DFT results

Q: What does r2SCAN+rVV10 give for Pca2₁ HfO2 with 6.25% Li on cation sites, compensated by vacancies on 4.69% of O sites (stress-free, one quasi-random Hf30Li2O61 cell)?
A: The mean Born effective charge of Li is 1.16 e, the mean Born effective charge of Hf is 5.12 e and the mean Born effective charge of O is -2.55 e.